Simulation summary

SrNi<sub>2</sub>Te<sub>3</sub>O<sub>8</sub>Cl<sub>2</sub> in P2<sub>1</sub>/c, No. 14 / r2SCAN+U+rVV10 / formation enthalpy -1.52 eV/atom
Rb3SrCe2O6 in C2/m / r2SCAN+U / formation enthalpy -2.82 eV/atom
CaZnPBr in R-3m, No. 166 / r2SCAN+rVV10 / formation enthalpy -1.38 eV/atom
Cs3Pb2I3Cl4 in Immm / r2SCAN+rVV10 / formation enthalpy -1.59 eV/atom
Ca<sub>5</sub>AuSi<sub>2</sub> in I4/mcm, No. 140 / r2SCAN / formation enthalpy -0.59 eV/atom
Zr<sub>4</sub>MnRu<sub>3</sub> in P4/mmm, No. 123 / r2SCAN / formation enthalpy -0.53 eV/atom
TiCo<sub>2</sub>Ni in P4/mmm, No. 123 / r2SCAN / formation enthalpy -0.27 eV/atom
Ho<sub>6</sub>NpO<sub>12</sub> in R-3, No. 148 / r2SCAN / formation enthalpy -3.84 eV/atom
Zr<sub>2</sub>TiCo<sub>4</sub>As<sub>4</sub> in Pm, No. 6 / r2SCAN / formation enthalpy -0.66 eV/atom
TaIr<sub>2</sub>Ge<sub>2</sub> in Pnnm, No. 58 / r2SCAN / formation enthalpy -0.50 eV/atom
K3NdTb2S6 in C2/m / r2SCAN+rVV10 / formation enthalpy -2.18 eV/atom
BaSb<sub>2</sub>S<sub>4</sub> in Cmcm, No. 63 / r2SCAN+rVV10 / formation enthalpy -0.91 eV/atom
V<sub>4</sub>W<sub>5</sub>Cr in P4/mmm, No. 123 / r2SCAN / formation enthalpy -0.05 eV/atom
ordered Hf<sub>1.5</sub>Ti<sub>0.5</sub>BiP in P3m1, No. 156 / r2SCAN / formation enthalpy -0.90 eV/atom
CuCoO<sub>3</sub> in R-3, No. 148 / r2SCAN+U / formation enthalpy -0.92 eV/atom
C<sub>14</sub>H<sub>12</sub>CdO<sub>8</sub>S in P2/c, No. 13 / r2SCAN+rVV10 / formation enthalpy -0.49 eV/atom